Task: estimate the DFT-HSE06 result for YSbO4 in P2/c, monoclinic.
Answer: theoretical smallest direct gap 4.61 eV and theoretical density 5.99 g/cc

Q: What does DFT-HSE06 give for thallium indium diselenide in P63/mmc, hexagonal?
A: The theoretical smallest direct gap is 1.18 eV.
When TlInSe2 (TlSe type, I4/mcm) is measured, the smallest direct gap is 1.36 eV (single crystal, forbidden direct transition, extrapolated to zero pressure, optical absorption).